DFT results

## Co2WAl in P4/mmm
MS2 results
remark: doubtful: it includes the strain energy of another functional's geometry
enthalpy of formation: -0.31 eV/atom

## GaNi4Sc in Cmmm, orthorhombic
BEEF-vdW results
enthalpy of formation: -0.43 eV/atom

## CaAu2AgZn2 in P-3m1
SevenNet-l3i5 (machine-learned potential) results
enthalpy of formation: -0.41 eV/atom

## PbZnP2 in I-42d, tetragonal
HSE results
enthalpy of formation: -0.04 eV/atom

## Ta2NbSi3C6 in P3m1
r²SCAN+D3(BJ) results
enthalpy of formation: -0.05 eV/atom

## CaP4 in P21/c, monoclinic
HSE results
enthalpy of formation: -0.56 eV/atom

## Tl3CO3F in P63/m, hexagonal
HSE results
enthalpy of formation: -1.29 eV/atom

## Ru3LuB in Pm-3m, cubic
LDA results
enthalpy of formation: -0.25 eV/atom

## W4SSe7 in P3m1
rVV10 results
enthalpy of formation: -0.26 eV/atom

## Nb2N in R-3m, rhombohedral
RPA@r²SCAN results
enthalpy of formation: -0.79 eV/atom
measured: Nb2N (phase not stated): formation enthalpy = -252.7 kJ/mol (298 K)

## YLiTe2 in P4/mmm, tetragonal
GGA-PBEsol results
enthalpy of formation: -1.22 eV/atom

## Mg2CaPAs in P3m1, trigonal
PET-MAD-S 1.6 (machine-learned potential) results
enthalpy of formation: -1.14 eV/atom

## LiAg2NbSe3S in Cm
vdW-DF3-opt1 results
enthalpy of formation: -0.62 eV/atom

## TaAg3 in P-6m2
r²SCAN results
enthalpy of formation: 0.19 eV/atom

## SnMnF6 in P-1, triclinic
HSE results
enthalpy of formation: -2.75 eV/atom

## TaTi2LaO8 in I-4m2, tetragonal
r²SCAN results
enthalpy of formation: -3.21 eV/atom